First-principles data

Nb2Ga3 in Fdd2
functional: r²SCAN
bare conduction-electron plasma energy E_p: 3.54 eV
lowest bare plasma energy over all polarisations: 3.43 eV
lowest bulk plasmon energy: 17.67 eV
solar absorptance of an opaque sample: 46 %
visible light transmittance of a 10 nm film: 25 %
width of the hyperbolic frequency range: 0.00 eV

Pt₂PdY in P4/mmm
functional: r²SCAN
⟨V_Bader⟩(Y): 12.5 Å3
⟨V_Bader⟩(Pd): 16.9 Å3
⟨V_Bader⟩(Pt): 19.7 Å3

Ga₅VTi₄ in P4/mmm
functional: r²SCAN
elastic stiffness constant C11: 221 GPa
elastic stiffness constant C12: 50.6 GPa
elastic stiffness constant C13: 86.8 GPa
elastic stiffness constant C33: 203 GPa
elastic stiffness constant C44: 117 GPa
elastic stiffness constant C66: 46.2 GPa

MnYC₂ in Cmcm
functional: r²SCAN
total magnetic moment per atom: 0.47 μ_B/atom

LaRhPtSn2 in P4/nmm
functional: r²SCAN
bare conduction-electron plasma energy E_p: 3.60 eV
lowest bare plasma energy over all polarisations: 1.88 eV
lowest bulk plasmon energy: 12.62 eV
−ε_1/ε_2 at 633 nm: 0.03
solar absorptance of an opaque sample: 45 %
visible light transmittance of a 10 nm film: 29 %

Ir₃Dy₂Ge₅ in Ibam
functional: r²SCAN
elastic stiffness constant C11: 235 GPa
elastic stiffness constant C12: 126 GPa
elastic stiffness constant C13: 120 GPa
elastic stiffness constant C22: 261 GPa
elastic stiffness constant C23: 111 GPa
elastic stiffness constant C33: 199 GPa

Cu₂CaP₂ in P4/nmm
functional: r²SCAN
g(E_F): 0.31 per eV per atom

ZrSc₄Sb₅ in Immm
functional: r²SCAN+rVV10
ρλ product along the least favorable axis: 52.6 ×10⁻¹⁶ Ω m²

CoMn₂V in Fm3̄m
functional: r²SCAN
G: 75.7 GPa
E: 193 GPa
lateral contraction ratio ν: 0.28
crystallographic density D_x: 7.31 g/cm^3
bulk modulus B: 145 GPa
universal elastic anisotropy index: 0.12

NpSc₂Rb₂Se₆ in C2/m
functional: r²SCAN+rVV10 shifted to the HSE06 gap
long-wavelength index of refraction: 2.34
optical permittivity ε_opt: 5.46
optical constant n at 589 nm: 2.53
birefringence in the long-wavelength limit: 0.233
589 nm birefringence: 0.357
photon energy hν at the 1 per micron onset of direct absorption: 2.59 eV

ThY₃Li₄S₈ in R3̄m
functional: r²SCAN
shortest Li–S bond length: 2.70 angstrom
shortest Y–S bond length: 2.75 angstrom
shortest Th–S bond length: 2.79 angstrom

Cu₂Ir₃La in P6/mmm
functional: r²SCAN
elastic stiffness constant C11: 306 GPa
elastic stiffness constant C12: 167 GPa
elastic stiffness constant C13: 123 GPa
elastic stiffness constant C33: 301 GPa
elastic stiffness constant C44: 80.4 GPa

Cd₂Sr₂NaSb₃ in Pnma
functional: r²SCAN+rVV10
formation energy: -0.81 eV per atom

BaMg₂P₂O₈ in P3̄
functional: r²SCAN
elastic stiffness constant C15: -3.6 GPa

GaInAgMg in R3m
functional: r²SCAN
reflectivity (450 nm): 68 %
reflectivity (550 nm): 68 %
reflectivity (633 nm): 66 %
reflectivity (650 nm): 66 %

monoclinic penkvilksite (Na₂TiSi₄O₁₁·2H₂O)
functional: HSE
theoretical minimum direct energy gap: 5.27 eV
theoretical E_gap with SO coupling: 5.26 eV

fluorite-type Ga₂Pt in Fm3̄m
functional: r²SCAN
G: 23.4 GPa
E: 66.3 GPa
lateral contraction ratio ν: 0.42
crystallographic density D_x: 10.6 g/cm^3
bulk modulus B: 135 GPa
universal elastic anisotropy index: 0.56

Ga₆Cu₆Y in Immm
functional: r²SCAN
ρλ product along the least favorable axis: 17.0 ×10⁻¹⁶ Ω m²

Rb2HgPuCl6 in P-1
functional: r²SCAN+rVV10
formation energy: -1.99 eV per atom

W₃CuY₄Ba₈O₂₄ in I4/mmm
functional: r²SCAN+U
principal component of the electric field gradient at the barium site: -4.49 ×10²¹ V/m²
EFG asymmetry parameter η at the Ba site: 0.22
unsigned quadrupole coupling constant (QCC) of Ba: 25.6 MHz
Ba NQR frequency ν_NQR (highest line): 12.9 MHz
principal component of the electric field gradient at the copper site: -21.8 ×10²¹ V/m²
EFG asymmetry parameter η at the Cu site: 0.00

GdTlNa₂I₆ in C2
functional: r²SCAN+rVV10
volume per atom: 41.6 Å³/atom

formic acid (CH₂O₂)
functional: r²SCAN+rVV10
bulk modulus K: 14 GPa

KLiZnCl4 in P21/m
functional: r²SCAN+rVV10 shifted to the HSE06 gap
photon energy hν at the 1 per micron onset of direct absorption: 6.03 eV
theoretical energy difference ΔE (absorption onset minus band gap): 0.08 eV
photon energy hν at the 10 per micron onset of direct absorption: 6.72 eV
direct contribution to the absorption coefficient at 589 nm: 0.00 per μm
η_max of an ideal 0.5 μm thick solar cell (direct transitions only): 0.0 %

WMnO₃Cl₂ in Cmcm
functional: r²SCAN+U
m*_DOS (electrons): 2.0 mₑ
conduction-band effective DOS at 300 K: 7.2e+19 per cm³
E(next same-spin CB) − E(lowest CB): 0.03 eV
m_h: 2.8 mₑ
density of states effective mass of holes: 6.3 mₑ
valence-band effective DOS at 300 K: 3.9e+20 per cm³